DFT results

formula; functional; ρ_mass [g/cm³]; number density [atoms/nm³]; average cation coordination number
magnesium silicon oxynitride glass (Si/(Mg+Si) = 0.35, N/(N+O) = 0.4); a learned potential; 2.869; 85.93; 4.474